First-principles data

Formula & Symmetry & Method & Hull distance [meV per atom] & E$_{coh}$ [eV per atom] & Theoretical density [g/cm^3] & ΔE$_{f}$ with SOC [eV per atom] & Atomisation energy per atom including spin-orbit effects [eV per atom] \\
\hline
Hf7ZrO16 & I-4m2 & r2SCAN meta-GGA & 45 & 7.74 & 9.94 & -3.744 & 7.63 \\